Computed values

When Rh3Pu (Pm-3m) is measured, the band gap is 0 eV (AuCu3 type, metallic, no gap). We ran HISS on cubic Rh3Pu (space group #221) and found that its calculated band gap is 0.00 eV.
When In3NP2 (space group Imm2) is calculated with r²SCAN, the lattice constant a is 3.950 Å, the lattice constant b is 11.96 Å and the lattice constant c is 5.562 Å.
When a sheet of MgSn2O3 (space group Pmm2) (2 layers) is calculated with rev-vdW-DF2 (remark: doubtful), the electron affinity is 2.04 eV.
We ran PBEsol on monoclinic AlCa2F8 (space group #12) (remark: without LO-TO splitting) and found that its top optical phonon is 604 cm-1.
When Cl substituting for O (next to 2 Ru) in layered perovskite Sr2RuO4 (space group I4/mmm) (5% Cl) is calculated with PBEsol, the density of states within about 0.4 eV of the Fermi level is 0.448 states/eV per atom.
When a neutral As vacancy defect (site 1 of 3) in monoclinic Y6PAs5 (space group #12) (36 atoms per supercell) is calculated with r²SCAN, the density of states within about 0.4 eV of the Fermi level is 0.180 states/eV per atom.
We ran r²SCAN on orthorhombic Ir2WV (space group #74) and found that its density of states within about 0.4 eV of the Fermi level is 0.615 states/eV per atom.
We ran LDA on Se replacing Cl (6-fold site) in tetragonal RbCl2 (space group #139) (1 of 20 replaced) (remark: doubtful: the cell's symmetry or starting geometry may have kept it from a lower structure) and found that its calculated gap between filled and empty levels is 0.000 eV.
When the rhombohedral Ga2ZnPdSc4(11-20) surface (space group #166) (t_film = 4.7 Å) is calculated with PBEsol, the surface energy is 1.39 J/m2.
We ran r2SCAN+rVV10+SOC on Sr replacing Cs in triclinic Cd2CaCs2Te4 (space group #2) (1 of 8 replaced) (remark: doubtful: it includes the strain energy of another functional's geometry) and found that its substitution energy is 0.72 eV.
When In replacing Al in orthorhombic AlNi4Ge (space group #26) (1 of 4 replaced) is calculated with PBEsol, the substitution energy is 1.61 eV.
We ran r2SCAN50 on Ni replacing Cu (site 2 of 2) in monoclinic NbCu2KSe4 (space group #6) (1 of 8 replaced) and found that its calculated widest gap near the Fermi level is 4.748 eV, its calculated gap between filled and empty levels is 4.748 eV, its net spin moment of the cell is 1 μB and its largest spin moment on one atom is 1.046 μB.
When the (110) surface of VTc (space group Pm-3m) (10.6 Å film) is calculated with MACE-MPA-0 (machine-learned potential), the surface energy is 2.77 J/m2.
When Fe replacing Mn in tetragonal Zn6CuMn (space group #123) (1 of 4 replaced) is calculated with r²SCAN, the lattice constant a is 3.908 Å, the lattice constant c is 7.030 Å, the mean distance from the doped site to its 12 nearest neighbours is 2.670 Å and the change in volume per atom is -0.759 %.
We ran r²SCAN on a neutral Bi interstitial in Sr2BiF2 (space group I4/mmm) (25-atom cell) and found that its largest shift of a host atom is 1.376 Å.
When the trigonal PtBaTeO6(11-20) surface (space group #149) (t_film = 7.9 Å) is calculated with r²SCAN (remark: doubtful: the cells may differ in a second way, such as a distortion that only some of them made, so their differences needn't come from the stated change), the ionization energy is 5.76 eV.